Computed values

- O vacancy plus N close to the interface between orthorhombic-phase HfO2(100) and amorphous SiO2, at a depth of 0.7 Å in orthorhombic HfO2, measured from interface 1: TASK (remark: one site in one model; the same calculation in HSE06 missed its lab check) transition level above valence band of orthorhombic HfO2 (+2/+1) 1.75 eV, transition level above valence band of orthorhombic HfO2 (+1/0) 1.74 eV, transition level above valence band of orthorhombic HfO2 (0/-1) 2.22 eV